Calculated properties

| Compound | System | Functional | Remark | Result |
|---|---|---|---|---|
| clean InP(110) surface | adsorbed product of the step NH3 → NH2* + H* (NH3 dissociates at a bond to H), surface coverage 0.68 nm⁻² | r2SCAN on r2SCAN+rVV10 geometries | the product may have lower forms | shift of the vacuum level by the adsorbate (relative to the adsorbate-free surface) 0.09 eV |
| thermal ALD of Ru on Ru(0001) using Ru(dmbd)(CO)3 and HCHO | doses: 10 Pa for 2 s then 100 Pa for 10 s, with 5 s purges, dmbd: 2,3-dimethylbutadiene | a mean-field microkinetic model on rev-vdW-DF2 (worse than guessing on published processes) | this model missed its lab check; the model has no sink for the precursor's carbon, so any that stays limits growth; no growth of Ru, with solid C favoured; that may be false, as this functional puts deposition too far uphill | net Ru growth per cycle (300 °C) 0.051 atoms/nm² |
| amorphous multicomponent oxide with In, Ga and Zn cations in a mole ratio of 1:3:6 | H atom (of a hydroxyl; nearest O at 0.995 and 1.65 Å; its O has Zn at 1.96 Å (which has 5 O), Ga at 2.07 Å (4 O), Zn at 2.09 Å (4 O)) at interstitial H (charge -1; as a hydroxyl; nearest metals Zn at 2.4 Å, In at 2.6 Å, Ga at 2.6 Å, Ga at 2.6 Å and Zn at 2.7 Å) | HSE06 on r2SCAN geometries | such values missed their lab check, which had only other elements; a learned potential made the glass; metals trap two of the electrons, and in HSE06 such forms are almost never as stable as charge +1 | quadrupole coupling C_Q of ²H 0.200 MHz; field-gradient asymmetry η 0.05 |
| rutile (titania) | Rh_Ti center, charge +1, spin 1, about Cs symmetry, nucleus: Ti with 6 O at 1.92 to 2.04 Å, 2.99 Å from the atom with the most spin, mean of 2 alike | r2SCAN on HSE06 geometries | - | net spin on the atom (in its Voronoi cell) -0.007 electrons |